UCo3 (R-3m): calculated and measured properties

### Lattice constant a
| source | value | notes |
|---|---|---|
| measured | 4.849 Å | PuNi3 type, X-ray diffraction |
| PBEsol | 4.712 Å | calculated |
| r2SCAN | 4.73 Å | calculated |

### Lattice constant c
| source | value | notes |
|---|---|---|
| measured | 24.317 Å | PuNi3 type, X-ray diffraction |
| PBEsol | 23.71 Å | calculated |
| r2SCAN | 23.85 Å | calculated |